Computed values

formula; space group; case; theory; remark; result
gamma-Ge3N4; Fd-3m; -; PBEsol; -; mean atomic volume 10 A^3/atom
In4NP3; Pmm2; -; HSE03+SOC; -; calculated electronic band gap 0.0 eV
Cd2HgSTe2; Cm; -; PBEsol; -; "lowest zone-centre optic mode frequency (negative when imaginary) 26.99 cm-1; average κ_L at 300 K 1.793 W/(m·K); average κ_L at 300 K (isotopically pure) 1.803 W/(m·K)"
Rb2SnTeO6; R3; on the lattice of K2SnTeO6; r²SCAN; without LO-TO splitting; highest-frequency Γ mode without LO–TO splitting 702 cm-1